DFT results

InGaZnO₄ quenched into the amorphous state at 270 K ps⁻¹, Zn atom (neighbours O at 1.87, 1.98, 2.04 and 2.31 Å; nearest metal Zn at 2.77 Å; 2.53 Å from the defect) at interstitial H (charge +1; as a hydroxyl; nearest metals Ga at 2.3 Å, Zn at 2.5 Å, Zn at 2.6 Å, Ga at 2.6 Å and Zn at 2.8 Å)
functional: HSE06 on r2SCAN geometries
remark: such values missed their lab check; a learned potential made the glass; includes a lasting rearrangement of the glass
⁶⁷Zn NMR quadrupolar coupling parameter C_Q: 32.5 MHz
quadrupolar asymmetry parameter ηQ: 0.89